Computed values

formula	symmetry	system	method	remark	result
TlLu7Ge4O20	P-1	-	HSE	-	computed SOC-corrected band gap 3.67 eV
Ag15Au2Ir15S32	C2/m	-	r²SCANh	-	computed SOC-corrected band gap 0.86 eV; crystal density 7.81 g/cm^3; decomposition energy (negative if stable) 24 meV atom⁻¹
Mg7PtMo16O56	P1	-	HSE	-	computed SOC-corrected band gap 2.95 eV; crystal density 3.56 g/cm^3; decomposition energy (negative if stable) 19 meV atom⁻¹
Dy10TiSi9O34	Cm	-	HSE	4f levels left out	computed SOC-corrected band gap 3.83 eV
Li12Zr4Nb4Te7SeO48	P1	-	r²SCANh	-	computed SOC-corrected band gap 3.44 eV; crystal density 5.17 g/cm^3; decomposition energy (negative if stable) 38 meV atom⁻¹
Be6Ga8AlSi6B3N24	P1	-	HSE	-	computed SOC-corrected band gap 5.81 eV; crystal density 4.55 g/cm^3; decomposition energy (negative if stable) 92 meV atom⁻¹
MgAl6SiAs8	P-42m	-	HSE	-	computed SOC-corrected band gap 1.94 eV
Bi4GaGe4O14(AsO4)	P1	-	r²SCANh	-	computed SOC-corrected band gap 3.13 eV; crystal density 6.18 g/cm^3; decomposition energy (negative if stable) 49 meV atom⁻¹
Hf7TiO16	P1	-	HSE	-	computed SOC-corrected band gap 4.74 eV
Ba32Y15AgO46(O2)F16	Cm	-	HSE	-	computed SOC-corrected band gap 3.63 eV
Zn16SnSi15N32	P1	-	r²SCANh	-	computed SOC-corrected band gap 4.40 eV; crystal density 5.07 g/cm^3; decomposition energy (negative if stable) 12 meV atom⁻¹
Mg26SnSe27	Fm-3m	-	HSEsol	-	computed SOC-corrected band gap 2.16 eV; crystal density 4.37 g/cm^3; decomposition energy (negative if stable) 10 meV atom⁻¹
As15Te2S16Br15	P1	-	HSE06+D3	-	computed SOC-corrected band gap 1.10 eV; crystal density 4.38 g/cm^3; decomposition energy (negative if stable) 29 meV atom⁻¹
Y13Ir3O24	R-3	-	HSE	-	computed SOC-corrected band gap 3.65 eV; crystal density 6.34 g/cm^3; decomposition energy (negative if stable) 20 meV atom⁻¹
Cr22VReO72	Pm	-	HSE	-	computed SOC-corrected band gap 1.59 eV
Y11Al23Ge2N36	P1	-	r²SCANh	-	computed SOC-corrected band gap 2.26 eV; decomposition energy (negative if stable) 116 meV atom⁻¹
Ba23HgSb8(BO3)8	P3m1	-	r²SCAN	-	computed SOC-corrected band gap 0.08 eV
Ag15Ge2P15N32	P1	-	r²SCANh	-	computed SOC-corrected band gap 2.56 eV; crystal density 6.24 g/cm^3; decomposition energy (negative if stable) 142 meV atom⁻¹
In11Ga12Ge2P23	P3m1	-	HSE	-	computed SOC-corrected band gap 1.16 eV; crystal density 4.47 g/cm^3; decomposition energy (negative if stable) 56 meV atom⁻¹
Cs6Ag3Ta2SbTe12	Fddd	-	HSE	-	computed SOC-corrected band gap 0.65 eV
CuMg24Cd6GaS32	P-43m	-	r²SCANh	-	computed SOC-corrected band gap 2.09 eV; crystal density 2.75 g/cm^3; decomposition energy (negative if stable) 39 meV atom⁻¹
Mg13InTe7Se7	R3	-	HSEsol	-	computed SOC-corrected band gap 1.56 eV; decomposition energy (negative if stable) 66 meV atom⁻¹
Ag4PbMg13In2Te20	I-4	-	HSE	-	computed SOC-corrected band gap 0.74 eV
Tl4Sr8Nb11MoO39N	P1	-	r²SCANh	-	computed SOC-corrected band gap 1.97 eV; crystal density 5.81 g/cm^3; decomposition energy (negative if stable) 42 meV atom⁻¹
RbLi2Bi2SbTe3Se3	C2/m	gap: HSE06, wavelength: 500, thickness: 500	HSE06 (with r²SCAN's spin-orbit coupling added)	-	computed SOC-corrected band gap 0.97 eV; computed E_g^dir − E_g (with SOC) 0.18 eV
Cu4Al20TeS31	R3m	-	HSE	-	computed SOC-corrected band gap 2.31 eV
CuZn10GaS12	Cm	-	r²SCANh	-	computed SOC-corrected band gap 2.05 eV; crystal density 4.16 g/cm^3; decomposition energy (negative if stable) 23 meV atom⁻¹
TlCuMg24Cd6S32	P-43m	-	r²SCANh	-	computed SOC-corrected band gap 1.26 eV; crystal density 2.87 g/cm^3; decomposition energy (negative if stable) 38 meV atom⁻¹
K7AgSi4O12	Pm	-	r²SCAN	-	computed SOC-corrected band gap 3.14 eV
Ca17AgMo5TcO36	P1	-	HSE	-	computed SOC-corrected band gap 1.64 eV
Ba2SrBi6Ta6O27	Immm	-	HSE	-	computed SOC-corrected band gap 3.12 eV
Mg7RuMo16O56	P1	-	HSE	-	computed SOC-corrected band gap 1.29 eV; crystal density 3.50 g/cm^3; decomposition energy (negative if stable) 53 meV atom⁻¹